MgMnGe2O6 (R3, No. 146) | HSE06, on the structure from r2SCAN+U, of the electrons alone, at long wavelengths | real part of the refractive index: 1.893 | double refraction: 0.059
SnVO4 (I4_1md, No. 109) | HSE06, on the structure from r2SCAN+U, of the electrons alone, at long wavelengths | real part of the refractive index: 2.327 | double refraction: 0.052